DFT results

With GGA-PBE, we obtain for Li4CoO4 [Cmcm, orthorhombic] a largest atomic magnetic moment of 2.83 Bohr magnetons, a spontaneous magnetization of 0.00 T and an energy gain of the FM state over the most stable alternative spin configuration of -69 meV per magnetic atom. Measurements on CuFeS2 (I-42d) find an ordered moment of 3.85 μB (for Fe). Calculations on CuFeS2 [I-42d, tetragonal] with r2SCAN+rVV10 yield a largest atomic magnetic moment of 3.34 Bohr magnetons and a spontaneous magnetization of 0.00 T. Calculations on NiWN2 [P63/mmc, hexagonal] with r²SCAN yield a largest atomic magnetic moment of 1.51 Bohr magnetons, a magnitude of the spin polarization at the Fermi level of 0.0 % and an energy gain of the FM state over the most stable alternative spin configuration of -31.8 meV per magnetic atom. With r2SCAN+rVV10, we obtain for AgBiF7 [Imma, orthorhombic] a largest atomic magnetic moment of 0.42 Bohr magnetons, a spontaneous magnetization of 0.00 T and an energy gain of the FM state over the most stable alternative spin configuration of -49 meV per magnetic atom. With r2SCAN+U, we obtain for Mn4NCl5 [C2, monoclinic] a largest atomic magnetic moment of 3.97 Bohr magnetons, a spontaneous magnetization of 0.00 T and an energy gain of the FM state over the most stable alternative spin configuration of -101.7 meV per magnetic atom. Calculations on AgInCr2Te4 [I-42m, tetragonal] with r2SCAN+rVV10 yield a largest atomic magnetic moment of 3.68 Bohr magnetons, a spontaneous magnetization of 0.37 T, a magnitude of the spin polarization at the Fermi level of 100 % and an energy gain of the FM state over the most stable alternative spin configuration of 46 meV per magnetic atom. With r2SCAN+rVV10, we obtain for AgCuBr4 [P-1, triclinic] (remark: the magnetic order is undecided) a largest atomic magnetic moment of 0.46 Bohr magnetons, a spontaneous magnetization of 0.02 T and an energy gain of the FM state over the most stable alternative spin configuration of -3 meV per magnetic atom. With r2SCAN+U, we obtain for Ni8O9 [I4/mmm, tetragonal] (remark: the magnetic order is undecided) a largest atomic magnetic moment of 1.67 Bohr magnetons, a spontaneous magnetization of 0.17 T, a magnitude of the spin polarization at the Fermi level of 50 % and an energy gain of the FM state over the most stable alternative spin configuration of -20 meV per magnetic atom. With r2SCAN+U, we obtain for Fe3GeO6 [Cc, monoclinic] a largest atomic magnetic moment of 3.92 Bohr magnetons, a spontaneous magnetization of 0.97 T and an energy gain of the FM state over the most stable alternative spin configuration of -113 meV per magnetic atom. Calculations on MnNbCl6 [P312] with r2SCAN+U+rVV10 (remark: the magnetic order is undecided) yield a largest atomic magnetic moment of 4.44 Bohr magnetons, a spontaneous magnetization of 0.23 T and an energy gain of the FM state over the most stable alternative spin configuration of -4 meV per magnetic atom. Calculations on Cu3Mo2Cl9 [R32, rhombohedral] with r2SCAN+rVV10 yield a largest atomic magnetic moment of 1.68 Bohr magnetons, a spontaneous magnetization of 0.00 T and an energy gain of the FM state over the most stable alternative spin configuration of -121 meV per magnetic atom. With r²SCAN, we obtain for K4Cu4AlF15 [P21/m, monoclinic] a largest atomic magnetic moment of 0.74 Bohr magnetons, a spontaneous magnetization of 0.00 T and an energy gain of the FM state over the most stable alternative spin configuration of -69 meV per magnetic atom.